Computed values

Crystal & Case & Method & Remark & Hf-F separation at the saddle point (bond formed in the reaction) [angstrom] & O-H distance at the transition state (a bond that the reaction forms, shorter of two) [Å] & O-H distance at the transition state (a bond that the reaction forms, longer of two) [Å] & Interatomic F-H distance in the activated complex (bond cleaved by the reaction) [angstrom] & Interatomic O-H distance in the activated complex (bond cleaved by the reaction) [angstrom] & Lower bound on the magnitude of the transition-state imaginary frequency [cm-1] \\
\hline
chlorinated monoclinic HfO2(-111) bearing 2.3 terminal Cl nm⁻² and 6.9 bridging Cl nm⁻² & etch step *HfCl2 + *O + HF(g) + H2O(g) → *HfCl2-F + *O-H + H2O(g) (HF splitting its H-F bond over HfCl2 and O, with H2O as the proton's relay), at a site where one Hf atom starts bonded to O at 1.98, O at 2.03, O at 2.06, O at 2.17, O at 2.31, Cl at 2.42, Cl at 2.73 Å, 1.31 nm² cell & r²SCAN+rVV10 & includes the strain of a crowded layer & 2.00 & 1.00 & 1.24 & 1.64 & 1.22 & 519 \\